{"compound": "h-BN", "space_group": "P63/mmc", "system": "O on N's site next to interstitial H, at the measured lattice, charge 0, Cs symmetry, atom: the defect's O, with 3 B as neighbours", "method": "r²SCAN", "ω_E (stiffest axis, all other atoms clamped) [cm^-1]": 847, "middle principal Einstein frequency of the atom with the rest of the lattice held fixed [cm^-1]": 672, "lowest vibrational wavenumber from the single-atom partial Hessian (all other atoms frozen) [cm^-1]": 409}
{"compound": "GaN", "system": "Be_i–Sc_Ga pair, charge +2, Cs symmetry, atom: the defect's Be, with 3 N and 5 Ga as neighbours", "method": "r²SCAN", "ω_E (stiffest axis, all other atoms clamped) [cm^-1]": 803, "middle principal Einstein frequency of the atom with the rest of the lattice held fixed [cm^-1]": 721, "lowest vibrational wavenumber from the single-atom partial Hessian (all other atoms frozen) [cm^-1]": 507}
{"compound": "AlN", "system": "Ge_Al–C_N pair, charge 0, Cs symmetry, atom: the defect's C, with 1 Ge and 3 Al as neighbours", "method": "r²SCAN", "ω_E (stiffest axis, all other atoms clamped) [cm^-1]": 821, "middle principal Einstein frequency of the atom with the rest of the lattice held fixed [cm^-1]": 743, "lowest vibrational wavenumber from the single-atom partial Hessian (all other atoms frozen) [cm^-1]": 714}
{"compound": "4H-SiC", "system": "N_C–F_C pair, 4H polytype, charge -1, C1 symmetry, atom: the defect's N, with 3 Si as neighbours", "method": "PBEsol at r2SCAN's lattice", "ω_E (stiffest axis, all other atoms clamped) [cm^-1]": 806}
{"compound": "β-Ga2O3", "space_group": "C2/m", "system": "Li_Ga, charge -2, at a 6-fold site of Ga, Cs symmetry, atom: the defect's Li, with 6 O as neighbours", "method": "PBEsol at r2SCAN's lattice", "ω_E (stiffest axis, all other atoms clamped) [cm^-1]": 414}
{"compound": "alpha-Al2O3", "space_group": "R-3c", "system": "Si_Al–Cl_O pair, charge 0, C1 symmetry, atom: the defect's Si, with 3 O as neighbours", "method": "PBEsol at r2SCAN's lattice", "ω_E (stiffest axis, all other atoms clamped) [cm^-1]": 526}
{"compound": "Ge", "system": "F_i–Sn_Ge pair, at the measured lattice, charge +1, C1 but nearly Cs symmetry, atom: the defect's F, with 1 Ge and 1 Sn as neighbours", "method": "r²SCAN", "ω_E (stiffest axis, all other atoms clamped) [cm^-1]": 498, "middle principal Einstein frequency of the atom with the rest of the lattice held fixed [cm^-1]": 226, "lowest vibrational wavenumber from the single-atom partial Hessian (all other atoms frozen) [cm^-1]": 101}